DFT results

* atomic H adsorbed on Ru(0001) precovered with 0.6 cymene per nm², 1.59 nm² cell, cymene: p-cymene: r²SCAN+rVV10//rev-vdW-DF2 (remark: the same calculation in rev-vdW-DF2 missed its lab check on clean surfaces; the clean surface's cell may differ in width) adsorption energy difference from the bare surface (positive if weaker) 0.07 eV
* RuO4 adsorbed on Al-terminated RuAl(100) precovered with 22.3 Ru per nm², 1.07 nm² cell: r²SCAN+rVV10//rev-vdW-DF2 (remark: the same calculation in rev-vdW-DF2 missed its lab check on clean surfaces; the program warned about an electronic state; it may split as it lands; the surface itself rearranges; the layer is metastable) adsorption energy difference from the bare surface (positive if weaker) -0.77 eV
* adsorbed Al(C$_{2}$H$_{5}$)$_{3}$ on NiAl(110) (mixed Al/Ni termination, C$_{2}$H$_{5}$ precoverage 5.3 nm⁻²), periodic surface cell of 0.94 square nanometres: optB88-vdW//rev-vdW-DF2 (remark: the same calculation in rev-vdW-DF2 missed its lab check on clean surfaces; the layer rearranges into a lower form than its reference; an adsorbed state may be short-lived; it binds differently on the clean surface) adsorption energy difference from the bare surface (positive if weaker) 0.37 eV
* B-precovered Mo(110) (23.2 B per nm²) with adsorbed MoO$_{2}$I$_{2}$, periodic surface cell of 1.12 square nanometres: optB88-vdW//rev-vdW-DF2 (remark: the same calculation in rev-vdW-DF2 missed its lab check on clean surfaces; it may split as it lands; it binds differently on the clean surface) adsorption energy difference from the bare surface (positive if weaker) 4.42 eV